Calculations on an isolated 1.07 nm thick (111) slab of ScAl (Pm-3m, cubic) (11-atomic-layer slab with two Al-terminated surfaces) with PBEsol on rescaled r²SCAN geometries yield a density of states at the Fermi level of 0.578 states/(eV atom). Calculations on a Ga atom (bonded to 4 O at 1.80 to 1.97 Å) in amorphous In-Ga-O with In:Ga = 2:1 (pristine, quenched model 5) with DFT-r2SCAN (remark: such values missed their lab check; a learned potential made the glass) yield a quadrupole coupling C_Q of ⁷¹Ga of 30.9 MHz and a field-gradient asymmetry η of 0.63. With DFT-PBEsol, we obtain for a single palladium adatom at an A-type step, with its square microfacet, on Re(0001) an energy at the step's foot relative to the terrace of -1.019 eV. Calculations on an O atom (of a hydroxyl; neighbours Ga at 1.87 Å (which has 4 O), Ga at 2.19 Å (5 O); H at 0.972 Å; 0.97 Å from the defect) at interstitial H (charge +1; as a hydroxyl; nearest metals Ga at 2.3 Å, Ga at 2.8 Å, Ga at 2.9 Å, Zn at 2.9 Å and Ga at 3.1 Å) in amorphous Ga-Zn-O with Ga:Zn = 5:1 with r²SCAN with a full core hole (remark: such values missed their lab check; a learned potential made the glass) yield a shift of the onset of the O K-edge absorption (relative to the same atom without the defect) of 1.33 eV and a shift of the centroid of the O K-edge absorption (relative to the same atom without the defect) of 0.72 eV. With DFT-r2SCAN, we obtain for oxygen vacancy with incorporated sulfur near the interface between amorphous HfO2 and the amorphous In2O3 beneath it (0.0 Å from interface 1 on the amorphous HfO2 side) (remark: one site in one model; a metastable level in HSE06; the glass itself may hold the carrier; includes a wider rearrangement of the stack; its depth differs with its charge; the same calculation in HSE06 missed its lab check) a transition level above valence band of amorphous In2O3 (+3/+2) of 0.19 eV. Calculations on the aqueous cleavage of the Si-O bond of Si(C(CH3)3)(CH3)2-OSiH3 (a cluster model of a silylated oxide or low-k film) by HF2⁻ (1 M etchant, +3 explicit H2O, direct reaction, no adduct formed) with r²SCAN-D4/SMD//B3LYP-D4 (remark: this method missed its lab check) yield a Gibbs energy barrier at 25 °C (largest rise from the reactants or any minimum reached first) of 101.5 kJ/mol and a log10 of the Eyring rate per bond in s⁻¹ (25 °C, 1 mol/L of etchant) of -5.0. With r²SCAN ΔSCF on HSE06 geometries, we obtain for an In atom (bonded to 5 O at 2.07 to 2.33 Å; 2.9 Å from the defect's centre; 2.2 Å into the amorphous InGa3Zn2O8 from the interface) at a Ga vacancy with added 2 H (charge -1; 2.9 Å into the amorphous InGa3Zn2O8 from the interface) in a stack of amorphous HfO2 on amorphous InGa3Zn2O8 (remark: atoms' shifts narrowly missed their lab check; one small model of the interface; includes a wider rearrangement of the stack) a core-level In 3d binding-energy shift (relative to the same atom without the defect) of -0.07 eV. With r²SCAN-D4/SMD//B3LYP-D4, we obtain for the aqueous cleavage of the Zr-O bond of ZrF3-OSi(OH)3 (a cluster model of a silicate of Zr) by HF2⁻ (3 further explicit waters, etchant at 1 mol/L, an alternative to the lowest path found, a path on which the metal first binds the new group) (remark: this method missed its lab check; the metal has fewer neighbors than in many solids, so may react far more easily than its film; the metal may hold too few waters; ωB97M-V's barriers on metals are below measured ones; forms with a further bridge, which can be much lower, were left out) a Gibbs energy barrier at 25 °C (largest rise from the reactants or any minimum reached first) of 33.2 kJ/mol. With r²SCAN ΔSCF on r²SCAN+rVV10 geometries, we obtain for an N atom (bonded to 2 C and Hf) of intact adsorbed Hf(NEtMe)4 on clean, distorted cubic TaN(100) surface (θ = 0.65 nm⁻²) (remark: its lab check passed, but had no case like this; the thin slab distorts; the surface is metastable, as it has a lower form; the slab is probably too thin, so it may be 0.4 eV off) an initial-state part of the N 1s shift (relative to the substrate's own line) of -0.97 eV. With ωB97M-V//r²SCAN+rVV10, we obtain for the reaction Al* + 3 F* + 3 Hdmae(g) → Al vacancy + Al(dmae)3(g) + 3 HF(g) (dmae = 2-dimethylaminoethoxide) at a top Al atom (originally bonded to 3 O and 3 F) on F-terminated α-Al2O3(0001) (15.3 F/nm²) (surface area of 1.37 nm² per cell) (remark: r2SCAN+rVV10 missed its lab check on which materials etch) an overall reaction energy per atom removed of 4.36 eV. Calculations on Cl on O's site next to Ga on Zr's site in monoclinic ZrO2 (P21/c) (charge -1, spin 1/2, on the O site with 3 Zr at a mean 2.09 Å, about C1 symmetry, nucleus: Zr with 7 O at 2.07 to 2.27 Å, 3.18 Å from the atom with the most spin) with DD-PBE0 on HSE06 geometries (remark: hardly checked against measurements for such a metal; this charge is never the stable one; the orbital term is left out, and may be large; the isotropic part lacks core polarization) yield an axial ⁹¹Zr hyperfine coupling b (A∥ = a + 2b) of -6.94 MHz. With r²SCAN+rVV10, we obtain for the reaction NH2* → NH* + H* (decomposition of an adsorbed fragment; the group's H moves to a surface Si atom that is bonded to its site) at the two atoms of one dimer (Si-NH2 and bare Si) on 3C-SiC(001)-2×1 with H on all other surface sites (A = 1.52 nm² per surface cell) (remark: the reference surface relaxed to a lower form) a H-Si distance at the transition state (a bond that the reaction forms) of 1.70 Å, a N-H distance at the transition state (a bond that the reaction breaks) of 1.55 Å and a lower bound on the transition state's imaginary frequency of 1339 cm-1. With r²SCAN+rVV10, we obtain for the reaction PH3(g) → PH2* + H* (dissociative adsorption; PH2 goes to the Ga atom and H to the P atom) at two bonded surface atoms (bare Ga and bare P) on clean GaAs(110) (1.35 nm² cell) a zero-point correction to the activation barrier (from the adsorbed state) of -0.11 eV, a zero-point correction to the transition-state energy (relative to the separated reactants) of -0.03 eV, a zero-point correction to the adsorption energy before reaction of 0.07 eV and a zero-point correction to the reaction energy (from the separated reactants to the product) of 0.05 eV. With r²SCAN+rVV10, we obtain for a freestanding HfO2 membrane with (001) faces and 6 cation layers, derived from the tetragonal P42/nmc polymorph (indexed with a = 3.6 Å, b = 3.6 Å, c = 5.2 Å, 1 × (O → 2 Cl) per 25 Å² surface cell on each side) (remark: not checked against measurements; it may have no barrier to the lower form; only metastable) a mean bond length in cation layer 1 (counted from the surface, mean of both faces) of 2.181 Å, a mean bond length in cation layer 2 (counted from the surface, mean of both faces) of 2.146 Å and a mean bond length in cation layer 3 (counted from the surface, mean of both faces) of 2.154 Å. Calculations on an intermediate of the gas-phase ligand exchange Cu(acac)2 + SiCl4 → Cu(acac)Cl + SiCl3OC(CH3)(CHC(CH3)(O)) (doublet, with both the old and the new bonds; acac: acetylacetonate) with ωB97M-V//ωB97X-D3(BJ) (remark: not checked against measurements) yield an enthalpy at 298 K relative to the separated reactants of 21.2 kJ/mol. With LAK on r²SCAN geometries, we obtain for an O atom (bonded to 1 Ga and 3 Zn; 3.63 Å from the defect) at an O vacancy with one H 3.9 Å away (charge -1; as H on metal; the missing O was bonded to 4 Zn; the metals nearest to the vacant site are Zn at 1.6 Å, Zn at 1.8 Å, Zn at 1.9 Å, Zn at 2.1 Å and Zn at 2.9 Å) in amorphous Ga-Zn-O with Ga:Zn = 1:2 (remark: such values missed their lab check; a learned potential made the glass; it may ionize in a larger cell; metals trap two of the electrons, and in HSE06 such forms are almost never as stable as charge +1) a quadrupole coupling C_Q of ¹⁷O of 1.74 MHz. With r²SCAN+rVV10, we obtain for antipolar orthorhombic Pbca Hf0.5Zr0.5O2 with a strontium cation fraction of 6.25% and a compensating oxygen-vacancy concentration of 3.12% of O sites (epitaxially strained to the (111) plane of the polar phase at 0% biaxial strain, in its own lowest-energy orientation, single Hf15Zr15Sr2O62 SQS) a mean Bader charge of Sr of 1.60 e, a mean Bader charge of Hf of 2.72 e, a mean Bader charge of Zr of 2.68 e and a mean Bader charge of O of -1.36 e. With optB88-vdW//rev-vdW-DF2, we obtain for the overall reaction WCl5(g) + (5/4) Si2H6(g) → W(s) + (5/2) SiCl2(g) + (15/4) H2(g) (remark: this method missed its lab check, putting depositions too far uphill) an electronic reaction energy of 0.28 eV, a reaction free energy with each gas at 1 bar (200 °C) of -2.37 eV, a reaction free energy with each gas at 1 bar (300 °C) of -2.86 eV and a reaction free energy with each gas at 1 bar (400 °C) of -3.36 eV. Calculations on brittle cleavage parallel to the (001) crystallographic plane of iron palladium (P4/mmm, tetragonal) (L10, fracture between atomic planes spaced 1.86 Å apart, exposing Fe on one face and Pd on the other) with DFT-PBEsol yield a traction (at a rigid opening of 0.15 Å) of 15.4 GPa, a traction (at a rigid opening of 0.3 Å) of 24.6 GPa, a traction (at a rigid opening of 0.45 Å) of 29.2 GPa, a traction (at a rigid opening of 0.6 Å) of 30.6 GPa, a traction (at a rigid opening of 0.8 Å) of 29.2 GPa and a traction (at a rigid opening of 1.05 Å) of 24.8 GPa. With HSE06 on r²SCAN geometries, we obtain for a Ga atom (bonded to 4 O; 3.38 Å from the defect) at an O vacancy holding one H (charge +1; as H on metal; the missing O was bonded to 1 In, 1 Ga and 1 Zn; nearest metals Ga at 1.9 Å, Zn at 1.9 Å, In at 2.2 Å, Ga at 3.5 Å and Ga at 3.5 Å) in amorphous InGaZnO4 (cooled at 3 K/ps) (remark: such values missed their lab check; a learned potential made the glass) a quadrupole coupling C_Q of ⁷¹Ga of 19.0 MHz. With RPBE//r²SCAN+rVV10, we obtain for the reaction 1/2 O2(g) → O(surface) on initially bare Pd(111), after adsorbing 5.1 O per nm² (0.79 nm² cell) (remark: r2SCAN+rVV10 missed its lab check; a rebuilt layer, which a real surface needn't reach; its electronic state is in doubt; r2SCAN+rVV10's magnetism here may be an artefact) a mean reaction energy (from zero up to this coverage) of -0.75 eV and a mean reaction energy (from 3.8 per nm² up to this coverage) of -0.37 eV. Calculations on an O atom (bonded to 4 In; 3.50 Å from the defect) at an O vacancy (charge 0; the missing O was bonded to 4 In; nearest metals In at 1.9 Å, In at 2.0 Å, In at 2.4 Å, In at 2.5 Å and In at 3.6 Å) in amorphous-phase In2O3 with HSE06 on r²SCAN geometries (remark: such values missed their lab check; a learned potential made the glass; it may ionize in a larger cell) yield a quadrupole coupling C_Q of ¹⁷O of -3.05 MHz. With r²SCAN+rVV10, we obtain for the band of the rock of CH3 bonded to Si (mixed with the antisymmetric Si-C stretch of CH3 bonded to Si; the 2nd highest in wavenumber of 3 such; 2 modes per cell) at the reacting site after the step SiMe3(NMe2) → SiMe3* + NMe2* on fully dehydroxylated α-quartz SiO2(0001) (siloxane-terminated) (in-plane cell area of 1.4 nm²) (remark: such values missed their lab check in r2SCAN+rVV10; the product may have lower forms) a harmonic wavenumber (intensity-weighted mean) of 767 cm-1 and a harmonic wavenumber with D in place of H of 625 cm-1. Calculations on the reaction Ru(C2H5)Cp(CO)2* + O* → Ru(C2H4)Cp(CO)2* + OH* on Ru(0001) with harmonic transition-state theory on rev-vdW-DF2 (remark: this method missed its lab check on barriers; a ligand is bound by another atom than usual; an adsorbate's ring lies on the surface, and has nearly left its metal) yield a log10 of the backward rate constant in s⁻¹ (300 °C, per site at unit coverages) of -8.9.